Simulation summary

Formula & Symmetry & System & Functional & Result \\
\hline
SrHgO2 & R-3m & - & r²SCANh & theoretical bandgap energy 3.71 eV \\
RuWN & P4/nmm & using the ZrWN cell parameters & GGA-PBE & density of states N(E) averaged over approximately EF ± 0.2 eV 0.974 states/eV per atom \\